Q: What does DFT-r2SCAN give for MgTi2Au (Pmmm)?
A: The ΔE_f is -0.34 eV atom⁻¹.

Task: estimate the DFT-r2SCAN result for LaRhAl4Si2 (R-3m, rhombohedral).
Answer: incompressibility 93 GPa

Q: What does DFT-r2SCAN give for Tl2Bi2Te (R-3m, rhombohedral)?
A: The volume is 36.8 Å³ per atom.

Q: What does r2SCAN+rVV10 give for BaIn2Bi2 (R-3m)?
A: The incompressibility is 36 GPa.

Task: estimate the DFT-r2SCAN result for YRh(BO3)2 (P2/c, monoclinic).
Answer: ΔE_f -2.49 eV atom⁻¹

Q: What does DFT-r2SCAN give for Co2Ni3In (P-3m1)?
A: The volume is 12.7 Å³ per atom.

Q: What does r2SCAN+U give for iron trifluoride (P42/mnm, tetragonal)?
A: The spin polarisation of the current along its most favourable direction is 0.00 %, the largest altermagnetic band splitting is 0.00 eV, the mean altermagnetic band splitting is 0.000 eV and the energy of the lowest non-altermagnetic order relative to the lowest altermagnetic order is -4.2 meV per magnetic atom.

Q: What does r2SCAN+rVV10 give for Hf2S5 (C2/m, monoclinic)?
A: The magnetization M is 0.00 μ_B/atom.

Q: What does DFT-HSE06 give for Rb4NaGeO3(NH)(NH2) (P-1, triclinic)?
A: The theoretical E_g is 3.26 eV.

Task: estimate the DFT-r2SCAN result for Zn5N3 (P-3m1, trigonal).
Answer: ΔE_f -0.01 eV atom⁻¹

Q: What does r2SCAN+rVV10 give for the (111) surface of SiF4 (I-43m)?
A: The specific surface energy is 0.13 J/m^2.

Q: What does PBEsol+DMFT at 600 K with a fixed double counting, paramagnetic give for La2Co3 (Cmce, orthorhombic) (double counting: fixed, bands: pbesol, kelvin: 600)?
A: The paramagnetic DMFT band gap is 0.0 eV, the mass enhancement m*/m from DFT+DMFT is 2.10, the linear specific-heat coefficient γ (DMFT, per f.u.) is 62.0 mJ/(mol K²), the maximum single-axis long-lived local moment of the paramagnetic phase from DMFT is 0.63 Bohr magnetons and the maximum instantaneous local moment along a single axis (DMFT) is 1.57 Bohr magnetons.

Q: What does r2SCAN+rVV10 give for HfGe4Bi5 (Pmm2)?
A: The ΔE_f is 0.03 eV atom⁻¹.

Q: What does r2SCAN+DMFT at 600 K with a fixed double counting, paramagnetic give for Heusler Ir2MnAl (double counting: fixed, kelvin: 600)?
A: The paramagnetic DMFT band gap is 0.0 eV, the maximum single-axis long-lived local moment of the paramagnetic phase from DMFT is 3.65 Bohr magnetons and the maximum instantaneous local moment along a single axis (DMFT) is 3.80 Bohr magnetons.

Q: What does DFT-r2SCAN give for ZnZrO3 (R3c)?
A: The volume is 11.7 Å³ per atom.

Task: estimate the DFT-r2SCAN result for BC3N (R3m, rhombohedral).
Answer: incompressibility 140 GPa